Computed values

[r²SCAN] c-Si, defect pair of a fluorine interstitial defect and a fluorine interstitial defect (F_i–F_i), charge 0, C2h symmetry, local vibrational mode: the 2nd highest of 2 found about its light atoms, shared by the defect's F and F (remark: further local modes may be missing): KE(F)/KE(mode) for one of the defect's two F atoms = 0.27, fraction of the mode's kinetic energy on the other of the two defect F atoms = 0.24, kinetic energy fraction of the mode localized on the larger contributor of the 2 Si neighbors at 1.72 Å from the defect F = 0.22, lesser of the fractional contributions to the mode kinetic energy from the 2 Si neighbours 1.72 Å away from the F of the defect = 0.20, angle between ⟨100⟩ and the displacement of one of the two F atoms in the defect = 10 °
[r²SCAN] α-quartz SiO2, defect pair of a boron-for-silicon substitution and a carbon-for-silicon substitution (BSi–CSi), charge 0, C1 symmetry, local vibrational mode: the 2nd highest of 6: KE(defect B)/KE(mode) = 0.54, fraction of the mode's kinetic energy on an O atom 1.36 Å from the defect's B (larger fraction of 2 such atoms) = 0.20, mode kinetic energy fraction on O at 1.36 Å from the defect B atom (lower value of 2 such neighbors) = 0.14, angle between the c axis and the displacement of the defect B atom = 60 °
[r²SCAN] wurtzite GaN (space group P63mc), interstitial H next to interstitial N, charge +1, C1 symmetry, local vibrational mode: the highest of 7, mainly a stretch of N-H: KE(defect H)/KE(mode) = 0.94, KE(defect N)/KE(mode) = 0.06, angle between the c axis and the displacement of the defect H atom = 84 °
[r²SCAN] 4H-SiC, defect pair of a fluorine interstitial defect and a fluorine interstitial defect (F_i–F_i), 4H polytype, charge 0, C1 symmetry, local vibrational mode: the highest of 2, mainly a stretch of Si-F, in a phonon gap: kinetic energy fraction of the mode localized on a C atom near the defect = 0.31, mode localization (kinetic energy fraction) on the defect's F atom closest to C = 0.29, fractional contribution to the mode kinetic energy from a Si neighbour 1.67 Å away from the F of the defect = 0.14, mode localization (kinetic energy fraction) on the defect's F atom closest to Si = 0.03, angle of the vibration direction to the c-axis for the defect's fluorine atom nearest to carbon = 56 °
[r²SCAN] α-Al2O3 (space group R-3c, #167), defect pair of a hydrogen interstitial defect and a hydrogen interstitial defect (H_i–H_i), charge +2, C1 symmetry, local vibrational mode: the 4th highest of 6, a bend or wag of H across its bond to O: fraction of the mode's kinetic energy on the other of the two defect H atoms = 0.86, KE(H)/KE(mode) for one of the defect's two H atoms = 0.08, fraction of the mode's kinetic energy on one O atom 0.99 Å from the defect H atom = 0.03, vibration angle from the c-axis for the other defect H atom = 55 °
[r²SCAN] beta-Si3N4 (space group P63/m), P on Si's site next to P on Si's site, charge 0, Cs symmetry, local vibrational mode: the 2nd highest of 4, mostly of atoms other than the defect's P, in a phonon gap: highest single-atom kinetic energy fraction of the mode among 3 N neighbors at 1.70 Å from the defect P atom = 0.27, fractional contribution to the mode's kinetic energy from the 2nd largest contributor of 3 nitrogen atoms 1.70 Å from the defect's phosphorus = 0.25, fraction of the mode's kinetic energy on an N atom 1.70 Å from the defect's P (3rd largest fraction among 3 such atoms) = 0.11, KE(defect P)/KE(mode) = 0.02
[r²SCAN] monoclinic HfO2, defect pair of a carbon-for-oxygen substitution and a nitrogen-for-oxygen substitution (CO–NO), charge +3, at a 3-fold site of O, C1 symmetry, local vibrational mode: the only one, mainly a stretch of N-C: KE(defect C)/KE(mode) = 0.55, KE(defect N)/KE(mode) = 0.45
[r²SCAN] InGaZnO4 (space group P2/m), N on O's site next to Si on Ga's site, Ga and Zn ordered in rows, charge 0, C1 symmetry, local vibrational mode: the 3rd highest of 4, mainly a stretch of O-Si: fraction of the mode's kinetic energy on one O atom 1.69 Å from the defect Si atom = 0.59, KE(defect Si)/KE(mode) = 0.17, fraction of the mode's kinetic energy on one O atom 1.68 Å from the defect Si atom = 0.15, KE(defect N)/KE(mode) = 0.03, fraction of the mode's kinetic energy on one O atom 1.66 Å from the defect Si atom = 0.02